Computed values

formula  case  method  remark  result
interstitial H near the interface of Si<sub>3</sub>N<sub>4</sub> with Al<sub>0.25</sub>Ga<sub>0.75</sub>N of either polarity  5.0 Å into the amorphous Si3N4 from interface 1, the metal face, (0001), of Al0.25Ga0.75N against Si3N4, bonded to 1 N at charge +1, bonded to 1 Si at charge -1  HSE  one site in one model; its depth differs with its charge  net spin moment (charge state +1) 0.00 μB; length of the H atom's shortest bond, to N (charge state +1) 1.022 Å; intrinsic atomic orbital (IAO) charge of the H atom (charge state +1) 0.31 e
near-interfacial V_O defect with one F atom added, a-SiO<sub>2</sub> on a-InGaZnO<sub>4</sub>, model #2  1.7 Å from interface 1 on the amorphous SiO<sub>2</sub> side  HSE  one site in one model  net spin moment (charge state -1) 0.00 μB; length of the F atom's shortest bond, to Si (charge state -1) 1.566 Å; intrinsic atomic orbital (IAO) charge of the F atom (charge state -1) -0.53 e
substitutional Cr on the S site in freestanding 2H-WS<sub>2</sub> monolayer  -  HSE  may be a broken-symmetry spin state; such sites, shapes and spins missed their lab check  net spin moment (charge 0) 4 μB; net spin moment (charge -1) 3 μB
interstitial metal impurity, Ag, in hydrogenated amorphous Si with 10 at.% H  q = +1, average of the lowest-energy sites of the cells  r²SCAN  a learned potential made the glass  net spin moment 0 μB
an adatom of O on free-standing monolayer PdS2 (pentagonal)  -  HSE  such sites, shapes and spins missed their lab check  net spin moment (charge 0) 0.0 μB; distance from the O atom to its nearest neighbour, S (charge 0) 1.46 Å; height of the O atom above the sheet's outer atomic plane (charge 0) 1.41 Å; Bader charge of the O atom (charge 0) -1.27 e
interstitial O near the interface of amorphous Al2O3 on amorphous InGaZn4O7  2.5 Å into the amorphous InGaZn4O7 from interface 2, bonded to 3 In at charge 0, bonded to 3 In at charge -2  HSE  one site in one model; the defect moves or rebonds away from this site  net spin moment (charge state 0) 0.00 μB; length of the O atom's shortest bond, to In (charge state 0) 2.06 Å; intrinsic atomic orbital (IAO) charge of the O atom (charge state 0) -0.89 e
substitutional Se on the W site in freestanding 2H-WSe<sub>2</sub> monolayer  -  HSE  may be a broken-symmetry spin state; such sites, shapes and spins missed their lab check  net spin moment (charge 0) 0.0 μB
near-interface V_Si in the Si(001)/SiO<sub>2</sub> system, interface model 3  2.0 Å from interface 2 into the Si, bonded to 4 Si atoms  HSE  one site in one model; the defect moves or rebonds away from this site  net spin moment (charge state 0) 0.00 μB; shortest distance across the vacancy, Si-Si (charge state 0) 2.39 Å
C3≡Si• dangling bond near the SiO<sub>2</sub>/4H-SiC polar-face interfaces, model 2  depth 0.8 Å in the 4H-SiC, SiO<sub>2</sub> on Si-face (0001), interface 1  HSE  one site in one model  net spin moment (charge state 0) 1 μB; length of the Si atom's shortest bond, to C (charge state 0) 1.884 Å; intrinsic atomic orbital (IAO) charge of the Si atom (charge state 0) 0.77 e; largest Hirshfeld spin of one atom, on Si (charge state 0) 0.56 μB
Si(001)/Si<sub>4</sub>O<sub>5</sub>N<sub>2</sub> interface  Si dangling bond (backed by three Si, a model of the Pb1 centre) with B in place of the Si near the interface, 1.1 angstroms inside the silicon from interface 2  HSE  one site in one model  net spin moment (charge state -1) 1 μB; length of the B atom's shortest bond, to Si (charge state -1) 1.977 Å; intrinsic atomic orbital (IAO) charge of the B atom (charge state -1) -0.82 e; largest Hirshfeld spin of one atom, on B (charge state -1) 0.42 μB
Mo_int inside the layer in free-standing Janus MoSSe monolayer (2H phase)  -  HSE  the same atoms are lower as another defect; such sites, shapes and spins missed their lab check  net spin moment (charge +2) 0.0 μB; net spin moment (charge +1) 1 μB; net spin moment (charge 0) 0.0 μB; net spin moment (charge -1) 1 μB; net spin moment (charge -2) 0.0 μB
isolated bismuth adatom on an unsupported 2H-MoS<sub>2</sub> monolayer  -  HSE  such sites, shapes and spins missed their lab check  net spin moment (charge +1) 2 μB; distance from the Bi atom to its nearest neighbour, S (charge +1) 2.59 Å; height of the Bi atom above the sheet's outer atomic plane (charge +1) 2.55 Å; Bader charge of the Bi atom (charge +1) 0.68 e; net spin moment (charge 0) 3 μB; net spin moment (charge -1) 0.0 μB